Simulation summary

alpha-Mg3Bi2
functional: PET-MAD-S 1.6 (machine-learned potential)
volume: 28.0 Å³ per atom